First-principles data

triclinic Nb₃MoAl₄ in #2; SevenNet-0 (machine-learned potential); speed of sound (shear waves, polycrystal) 1.586 km s⁻¹; θD from elastic constants 210.6 K